First-principles data

[r2SCAN+rVV10//rev-vdW-DF2] Sc(Me-amd) adsorbed on Al/Sc-terminated Al3Sc(111), Me-amd: N,N'-dimethylacetamidinate (remark: the same calculation in rev-vdW-DF2 missed its lab check): formation energy referenced to solid Sc and gas-phase CH4, NH3 and H2 = 2.53 eV